1. ZrVAg [P4/nmm]: PET-OMat-S (machine-learned potential) (remark: without LO-TO splitting) highest phonon wavenumber at q = 0 (without LO–TO splitting) 254 cm-1